Computed values

At the DFT-HSE06 level, an O-site vacancy neighboring a P dopant on a Si site (V$_{\mathrm{O}}$–P$_{\mathrm{Si}}$) in low quartz (SiO$_{2}$) (spin-polarized, total moment 1 μB at charge state 0 and 0 μB at charge state -1, not the lowest-energy structure but a metastable one at charge state -1) (remark: such values missed their lab check) shows an emission bandwidth at 0 K for hole capture by a center of charge -1 of 0.64 eV.
At the HISS level, a Re dopant on a Si site (Re$_{\mathrm{Si}}$) in 4H-SiC (space group P6$_{3}$mc) (Si_k site, net magnetic moment 1 μB when the charge is +2 and 2 μB when it is +1) (remark: such values missed their lab check) shows an emission linewidth at 0 K for electron capture by the +2 charge state of 0.43 eV.